Calculated properties

With GGA-PBE, we obtain for MnNbRu2 (Fm-3m, no. 225) a formation energy per atom of -0.17 eV atom⁻¹.

Calculations on Co9Fe (P-6m2, no. 187) (+4.5% uniaxial strain along [1-100]) with GGA-PBE yield a theoretical VBM–CBM gap of 0.00 eV.

With LDA, we obtain for W2V2SeTe7 (Pm) a near-Fermi-level density of states (DOS, window half-width ≈ 0.4 eV) of 0.472 states/eV per atom.

With r²SCAN, we obtain for CoGe4Ni (R-3m, no. 166) a volume per atom of 14.8 Å^3/atom.

With r²SCAN, we obtain for 4H-Ag (started as P63/mmc) a near-Fermi-level density of states (DOS, window half-width ≈ 0.2 eV) of 0.258 states/eV per atom.

With PET-MAD-S 1.6 (machine-learned potential), we obtain for BaHfO6SrTi (I-4, no. 82) (-1% biaxial strain in the (110) plane) a strain energy Es of 3.155 meV per atom and a half-trace of the in-plane stress tensor (compression negative) of -3.868 GPa.

Calculations on Au2Pt (P63/mmc, no. 194) with r²SCAN yield a near-Fermi-level density of states (DOS, window half-width ≈ 0.2 eV) of 0.465 states/eV per atom.

With PET-OMat-S (machine-learned potential), we obtain for LaVZn2 (P4/mmm, no. 123) (remark: not the ground state; without LO-TO splitting) a highest optical phonon frequency at Γ of 193 1/cm.

With revPBE, we obtain for NbO2 (Pa-3, no. 205) (remark: doubtful: it includes the strain energy of another functional's geometry) a formation energy per atom of -2.09 eV atom⁻¹. Experimentally, NbO2 (I41/a) has a formation enthalpy of -796.2 kJ/mol (298 K).

Calculations on Co10LaNd (Pmmm, no. 47) (-1% biaxial strain in the (100) plane) with GGA-PBE yield a distance from La to its farthest first-shell neighbor of 3.201 Å and a lattice strain perpendicular to the (100) planes of 1.150 %.

With MACE-MPA-0 (machine-learned potential), we obtain for AlGaIn2S6 (Cm, no. 8) a formation energy per atom of -0.65 eV atom⁻¹.

Calculations on AlCHfNb (P-3m1, no. 164) (P-3m1 order with 17% unlike pairs) with AM05 yield a near-Fermi-level density of states (DOS, window half-width ≈ 0.4 eV) of 0.354 states/eV per atom.

Calculations on Ti2HfCN2 (I4/mmm) (-3% uniaxial strain along [001]) with r²SCAN yield a near-Fermi-level density of states (DOS, window half-width ≈ 0.2 eV) of 0.343 states/eV per atom, a strain energy Es of 18.89 meV per atom and an applied uniaxial stress (σ > 0 for tension) of -20.38 GPa.

Calculations on HfPtTe4 (P2/m, no. 10) with PBE+D3(BJ) yield a volume per atom of 26.8 Å^3/atom.

Calculations on phi-AgIn2 (I4/mcm) (-0.8% biaxial strain in the (001) plane) with GGA-PBEsol (remark: doubtful: the k-mesh, or the interpolation on it, may be too coarse) yield a near-Fermi-level density of states (DOS, window half-width ≈ 0.2 eV) of 0.390 states/eV per atom.

With GGA-PBE, we obtain for As4Si3 (P63/m, no. 176) a formation energy per atom of 0.21 eV atom⁻¹.